DFT results

We ran r²SCAN on V$_{3}$Fe in Pm$\bar{3}$n and found that its permittivity at 633 nm (ε1) is -10 and its permittivity at 633 nm (ε2) is 35.

We ran r²SCAN on Ba$_{2}$PdAg$_{3}$Sn$_{4}$ in P$\bar{4}$m2 and found that its permittivity at 633 nm (ε1) is -7.6 and its permittivity at 633 nm (ε2) is 8.8.

When Ba4Mg3Al in P4/mmm is calculated with r²SCAN, the permittivity at 633 nm (ε1) is -2.3 and the permittivity at 633 nm (ε2) is 14.

We ran r²SCAN on TiW$_{7}$ in Im$\bar{3}$m and found that its permittivity at 633 nm (ε1) is -3.3 and its permittivity at 633 nm (ε2) is 26.

When Ba$_{2}$Mg$_{3}$Zn$_{6}$ in Cmmm is calculated with r²SCAN, the permittivity at 633 nm (ε1) is -11 and the permittivity at 633 nm (ε2) is 12.

When La$_{2}$Y$_{2}$S$_{3}$ in C2/m is calculated with r²SCAN+rVV10, the permittivity at 633 nm (ε1) is -6.3 and the permittivity at 633 nm (ε2) is 7.8.

We ran r²SCAN on ScCuZn$_{11}$ in C2/m and found that its permittivity at 633 nm (ε1) is -1.8 and its permittivity at 633 nm (ε2) is 25.

We ran r²SCAN on LaMgPt$_{2}$Al in I$\bar{4}$m2 and found that its permittivity at 633 nm (ε1) is -8.4 and its permittivity at 633 nm (ε2) is 12.

When Cu in R-3m is calculated with r²SCAN, the permittivity at 633 nm (ε1) is -12 and the permittivity at 633 nm (ε2) is 14.

We ran r²SCAN on SnP in P4/mmm and found that its permittivity at 633 nm (ε1) is 7.6 and its permittivity at 633 nm (ε2) is 44.

When La3Ir8In in R3m is calculated with r²SCAN, the permittivity at 633 nm (ε1) is -12 and the permittivity at 633 nm (ε2) is 32.

When Pd2Pt3Ag in P4/mmm is calculated with r²SCAN, the permittivity at 633 nm (ε1) is -19 and the permittivity at 633 nm (ε2) is 22.

When Dy$_{2}$CuGe$_{6}$ in Amm2 is calculated with r²SCAN, the permittivity at 633 nm (ε1) is -5.5 and the permittivity at 633 nm (ε2) is 24.

We ran r²SCAN on Y4Rh2Zn in P4/mmm and found that its permittivity at 633 nm (ε1) is -5.0 and its permittivity at 633 nm (ε2) is 10.

When YPtAu$_{2}$ in I$\bar{4}$m2 is calculated with r²SCAN, the permittivity at 633 nm (ε1) is 0.82 and the permittivity at 633 nm (ε2) is 26.

When Fr$_{2}$GdF$_{6}$ in P$\bar{6}$2m is calculated with r²SCAN, the permittivity at 633 nm (ε1) is 1.9 and the permittivity at 633 nm (ε2) is 0.11.

When Ni$_{4}$Cu in Immm is calculated with r²SCAN, the permittivity at 633 nm (ε1) is -13 and the permittivity at 633 nm (ε2) is 20.

When ZrV$_{6}$Sn$_{6}$ in P6/mmm is calculated with r²SCAN, the permittivity at 633 nm (ε1) is 4.7 and the permittivity at 633 nm (ε2) is 20.

We ran r²SCAN on LaSc2Zr in P4/mmm and found that its permittivity at 633 nm (ε1) is -8.2 and its permittivity at 633 nm (ε2) is 23.

When Mg3Cu4Al2 in C2/m is calculated with r²SCAN, the permittivity at 633 nm (ε1) is -17 and the permittivity at 633 nm (ε2) is 11.

When Y3IrIn3Si2 in P-62m is calculated with r²SCAN, the permittivity at 633 nm (ε1) is 10 and the permittivity at 633 nm (ε2) is 22.

When Co$_{2}$AuAl$_{3}$ in P4/mmm is calculated with r²SCAN, the permittivity at 633 nm (ε1) is 2.3 and the permittivity at 633 nm (ε2) is 12.

We ran r²SCAN on AuSb in P6$_{3}$/mmc and found that its permittivity at 633 nm (ε1) is -13 and its permittivity at 633 nm (ε2) is 18.

We ran r²SCAN on Pt$_{6}$In$_{5}$B$_{2}$ in P$\bar{6}$2m and found that its permittivity at 633 nm (ε1) is 3.1 and its permittivity at 633 nm (ε2) is 15.